compound & space group & case & theory & remark & result \\
\hline
rock-salt CrN & Fm-3m & - & PBEsol & not the ground state & net magnetic moment μ 0.95 μB per atom \\
cubic ordered Ga0.25Al0.75N & P-43m, #215 & - & revPBE & - & lowest optical phonon frequency at Γ (imaginary shown as negative) 238.3 cm^-1 \\
trigonal ordered Ga0.5Al0.5As0.5Sb0.5 & P3m1, #156 & +1.6% biaxial strain in the (0001) plane & LDA & without LO-TO splitting & highest optical phonon frequency at Γ 318 cm^-1 \\
monoclinic Pb3Se2Te & C2/m, #12 & +1% biaxial strain in the (001) plane & LDA & - & d_max from Te to its first coordination shell 3.169 Å; (001) out-of-plane strain -0.915 % \\